Computed values

crystal & space group & system & method & remark & result \\
\hline
Mo$_{2}$Ru$_{3}$Ni & P3m1, trigonal & - & DFT (LDA) & - & D(E) averaged from about 0.2 eV below to about 0.2 eV above E$_{F}$ 1.066 states/eV per atom \\
CaAg & Cmcm & - & DFT-HSE06 & - & D(E) averaged from about 0.2 eV below to about 0.2 eV above E$_{F}$ 0.449 states/eV per atom; average band velocity magnitude at E$_{F}$ 7.101 10⁵ m/s \\
AuPd & P3m1, trigonal & - & WC & - & D(E) averaged from about 0.2 eV below to about 0.2 eV above E$_{F}$ 1.072 states/eV per atom; average band velocity magnitude at E$_{F}$ 3.186 10⁵ m/s \\
Ta$_{2}$CuAl$_{5}$ & P4/mmm, tetragonal & - & DFT-r2SCAN & - & D(E) averaged from about 0.2 eV below to about 0.2 eV above E$_{F}$ 0.485 states/eV per atom \\
Hf$_{2}$NbAs & P4/mmm, tetragonal & - & SCAN+rVV10 & - & D(E) averaged from about 0.2 eV below to about 0.2 eV above E$_{F}$ 0.554 states/eV per atom; average band velocity magnitude at E$_{F}$ 4.348 10⁵ m/s \\
In$_{5}$N$_{3}$P$_{2}$ & R$\bar{3}$m, rhombohedral & - & DFT-r2SCAN & - & D(E) averaged from about 0.2 eV below to about 0.2 eV above E$_{F}$ 0.216 states/eV per atom; modulus of rigidity (Hill average) 56.36 GPa; isotropic Young's modulus in the Voigt–Reuss–Hill (VRH) scheme 147.2 GPa; elastic tensor component C$_{11}$ 192.1 GPa; elastic tensor component C$_{12}$ 108.2 GPa; elastic tensor component C$_{13}$ 79.68 GPa \\
CrB-type scandium monosilicide & - & ε_[010] = -2%, uniaxial & DFT-HSE06 & - & D(E) averaged from about 0.2 eV below to about 0.2 eV above E$_{F}$ 0.405 states/eV per atom; average band velocity magnitude at E$_{F}$ 5.604 10⁵ m/s; strain energy per atom 5.649 meV per atom; σ (uniaxial, tension positive) -5.149 GPa \\
Cu$_{6}$SnSb & Fm$\bar{3}$m, cubic & lattice fixed to that of Rh$_{6}$SnSb & TPSS & - & D(E) averaged from about 0.2 eV below to about 0.2 eV above E$_{F}$ 0.291 states/eV per atom \\
MnCuSe$_{2}$ & P$\bar{4}$m2, tetragonal & - & rVV10+SOC & - & D(E) averaged from about 0.2 eV below to about 0.2 eV above E$_{F}$ 0.422 states/eV per atom; largest atomic spin magnetic moment 3.693 μB; maximum absolute site-resolved orbital moment m$_{orb}$ 0.029 μB \\
PtCu$_{6}$Zn & P4/mmm, tetragonal & - & TPSS & - & D(E) averaged from about 0.2 eV below to about 0.2 eV above E$_{F}$ 0.290 states/eV per atom \\
PdAuZn & Cm, monoclinic & (001) in-plane biaxial strain of -1.5% & DFT (LDA) & - & D(E) averaged from about 0.2 eV below to about 0.2 eV above E$_{F}$ 0.210 states/eV per atom; strain energy per atom 5.091 meV per atom; mean biaxial stress (tension positive) -3.831 GPa \\
NbNi$_{3}$ & P6$_{3}$/mmc, hexagonal & - & DFT-PBEsol & - & D(E) averaged from about 0.2 eV below to about 0.2 eV above E$_{F}$ 0.562 states/eV per atom; modulus of rigidity (Hill average) 101.8 GPa; isotropic Young's modulus in the Voigt–Reuss–Hill (VRH) scheme 266.9 GPa; elastic tensor component C$_{11}$ 407.6 GPa; elastic tensor component C$_{12}$ 162.1 GPa; elastic tensor component C$_{13}$ 143.0 GPa \\
Zr$_{4}$AgZn & P4/mmm, tetragonal & - & DFT-HSE06 & - & D(E) averaged from about 0.2 eV below to about 0.2 eV above E$_{F}$ 0.561 states/eV per atom \\
Nb (niobium metal) & Cccm, orthorhombic & - & DFT-r2SCAN & - & D(E) averaged from about 0.2 eV below to about 0.2 eV above E$_{F}$ 1.006 states/eV per atom \\
Sc$_{2}$RuPt & P4/mmm, tetragonal & (100) in-plane biaxial strain of +2% & DFT (LDA) & doubtful & D(E) averaged from about 0.2 eV below to about 0.2 eV above E$_{F}$ 0.244 states/eV per atom; average band velocity magnitude at E$_{F}$ 5.111 10⁵ m/s \\
Zn$_{3}$AlO$_{4}$ & I$\bar{4}$2m, tetragonal & - & DFT-r2SCAN & - & D(E) averaged from about 0.2 eV below to about 0.2 eV above E$_{F}$ 0.099 states/eV per atom \\
ZrTaSi & I4/mmm, tetragonal & shear strain of +4.5% between the [001] and [100] directions & r²SCAN+D3(BJ) & - & D(E) averaged from about 0.2 eV below to about 0.2 eV above E$_{F}$ 0.477 states/eV per atom; strain energy per atom 10.67 meV per atom; shear component of the stress tensor 4.223 GPa \\
orthorhombic NiGe & Pnma & +1% uniaxial strain along [001] & HSEsol & - & D(E) averaged from about 0.2 eV below to about 0.2 eV above E$_{F}$ 0.195 states/eV per atom; strain energy per atom 0.413 meV per atom; σ (uniaxial, tension positive) 1.255 GPa \\
Al2PAs & R-3m & +0.8% biaxial strain in the (0001) plane & r²SCAN-L & - & D(E) averaged from about 0.2 eV below to about 0.2 eV above E$_{F}$ 0.322 states/eV per atom; strain energy per atom 1.072 meV per atom; mean biaxial stress (tension positive) 1.370 GPa \\
NbW & Cmmm, orthorhombic & - & vdW-DF3-opt2 & - & D(E) averaged from about 0.2 eV below to about 0.2 eV above E$_{F}$ 0.609 states/eV per atom; average band velocity magnitude at E$_{F}$ 7.701 10⁵ m/s; ħω_p (directional average) 8.130 eV; directionally averaged resistivity–mean free path product 6.732 10⁻¹⁶ Ω m² \\
AgCuO$_{2}$ & C2/m, monoclinic & - & DFT (LDA) & - & D(E) averaged from about 0.2 eV below to about 0.2 eV above E$_{F}$ 0.340 states/eV per atom; average band velocity magnitude at E$_{F}$ 2.253 10⁵ m/s \\
Cu$_{3}$Si (tricopper silicide) & P6$_{3}$/mmc, hexagonal & - & HSE12 & - & D(E) averaged from about 0.2 eV below to about 0.2 eV above E$_{F}$ 0.241 states/eV per atom; energy per atom referenced to the I4/mmm structure -10.96 meV per atom \\
HfNbAl$_{4}$ & F$\bar{4}$3m, cubic & - & DFT-PBEsol & - & D(E) averaged from about 0.2 eV below to about 0.2 eV above E$_{F}$ 0.404 states/eV per atom; modulus of rigidity (Hill average) 96.90 GPa; isotropic Young's modulus in the Voigt–Reuss–Hill (VRH) scheme 234.7 GPa; elastic tensor component C$_{11}$ 274.7 GPa; elastic tensor component C$_{12}$ 65.88 GPa; elastic tensor component C$_{44}$ 92.19 GPa \\
ZrGa$_{2}$ & P6/mmm, hexagonal & - & AM05 & - & D(E) averaged from about 0.2 eV below to about 0.2 eV above E$_{F}$ 0.187 states/eV per atom; average band velocity magnitude at E$_{F}$ 4.684 10⁵ m/s \\